rev-vdW-DF2 predicts that CH$_3$OH on acac-precovered Ru(0001) (2.5 acac/nm²) (1.59 nm² cell, acac: acetylacetonate) has a shortest interfacial O–Ru bond, adsorbate O to surface Ru of 2.24 Å, a largest C-H bond length inside the adsorbate of 1.11 Å, a C–O bond length in the adsorbate of 1.43 Å and an O–H bond length in the adsorbate of 1.00 Å.